Crystal & Case & Theory & Remark & Transition level above valence band of amorphous In2O3 (+6/+5) [eV] & Transition level above valence band of amorphous In2O3 (+5/+3) [eV] \\
\hline
an O vacancy with added NH near the interface of amorphous HfO2 on amorphous In2O3 & 0.0 Å into the amorphous HfO2 from interface 1 & HSE06 & one site in one model; the glass itself may hold the carrier; the passivant doesn't stay bonded at the defect; the defect moves or rebonds away from this site; includes a wider rearrangement of the stack; its depth differs with its charge; this method missed its lab check & 0.47 & 1.75 \\